PBEsol gives the (11-20) surface plane of rhombohedral Al2 As5 In3 in R3m (4.2 Å slab) a computed band gap of 1.65 eV.
PBE gives the (100) surface plane of tetragonal O4 S1 Zn1 in I-4 (5.0 Å slab) a surface energy of 0.34 J/m2.
r2SCAN gives In incorporated on the Sn sublattice (In_Sn) in tetragonal Si11 Sn1 in P-4m2 (1-in-4 replacement) (remark: doubtful) a net spin moment of the cell of 0.336 μB and a largest spin moment on one atom of 0.033 μB.
PBEsol predicts that monoclinic As1 Li6 O8 P1 in Pm has a mean electron effective mass of 0.75 m_e.
HSE06@PBE predicts that the (100) surface plane of orthorhombic As1 Ga2 In1 P2 in Imm2 (4.0 Å slab) has an ionization energy of 5.81 eV.
MACE-MPA-0 (machine-learned potential) predicts that tetragonal Ba1 In2 O12 Sr3 Ta2 in I4mm has a volume of 14.4 Å³/atom.
PBE predicts that tetragonal Hg2 Mg1 Te4 Zn1 in I-4 has a volume of 34.1 Å³/atom.
PBE predicts that orthorhombic La2 S3 Y1 in Immm has a volume of 23.9 Å³/atom.
PBE gives a film with its surfaces parallel to the (010) planes of Mo1 Ta1 (slab thickness ca. 9 Å, Miller indices {110} in the underlying cubic lattice, W substitution at the outermost Ta positions) a mean distance to the nearest neighbour of 2.720 Å, a height between the outermost atoms of 6.778 Å and a distance from a replaced site to the nearest atom of the rest of the film of 2.738 Å.
PBE gives the (10-10) surface plane of trigonal C1 N1 Zr2 in P-3m1 (11.2 Å slab) a computed band gap of 0.00 eV.
PET-OMAD-S (machine-learned potential) gives the (010) surface of Hg2SSe in Cm (8.5 Å film) a surface energy of 0.16 J/m2.
SevenNet-0 (machine-learned potential) gives trigonal As1 In3 P1 Sb1 in P3m1 a formation energy of -0.16 eV/atom.
MACE-MPA-0 (machine-learned potential) gives the (100) surface of β-Ga2O3 in C2/m (6.1 Å film) a surface energy of 0.39 J/m2.
r2SCAN predicts that a neutral O vacancy (site 1 of 4) in Mg4HfTiO8 in P2221 (28-atom cell, from the pure elements) has a formation energy of 7.16 eV.
CHGNet 0.3.0 (machine-learned potential) predicts that orthorhombic In3 P2 Sb1 in Imm2 has a volume of 29.1 Å³/atom.
PBEsol gives the (11-20) surface plane of trigonal Br1 Cr1 Li1 P1 in P3m1 (3.5 Å slab) a largest spin moment on one atom of 2.942 μB.
r2SCAN gives Nb incorporated on the Ta sublattice (Nb_Ta) in orthorhombic Al6 Ta1 Ti1 in Cmmm (1-in-4 replacement) a substitution energy of -0.39 eV.
PET-MAD-S 1.6+D3(BJ) (machine-learned potential) gives the (001) surface plane of orthorhombic I2 Sr1 in Pnma (12.8 Å slab) a surface energy of 0.39 J/m2.
PBEsol gives a neutral Se monovacancy (V_Se) in monoclinic Cd2 Mg1 S2 Se1 in Cm (biaxially strained by -2.4% in the (11-20) plane (ordered-cell indices), supercell of 24 atoms, chemical potentials of the pure elements) a formation energy of 2.37 eV.
PBE predicts that the (010) surface plane of monoclinic Bi2 Na2 S3 Te1 in Cm (6.3 Å slab) has an electron affinity of 4.09 eV.
PBEsol gives the (010) surface of W2MoCrN4 in Cm (5.7 Å film) a net magnetic moment of 0.03 μB/atom.
rSCAN gives the (001) surface of B20 CoSi in P213 (8.8 Å film) a computed band gap of 0.00 eV.
r2SCAN gives Al incorporated on the Si sublattice (Al_Si) in trigonal Ge7 Si1 in P3m1 (1-in-4 replacement) (remark: doubtful) a substitution energy of 0.16 eV.
HSE06 gives a (110) film of YScN2 (about 10 Å thick ({100} on the underlying cubic axes), with Al for the outermost Y) a computed band gap of 1.46 eV.